First-principles data

With MACE-MPA-0 (machine-learned potential), we obtain for VNbO4 (space group P-4m2) (at 4 GPa) a mean atomic volume of 10 A^3/atom.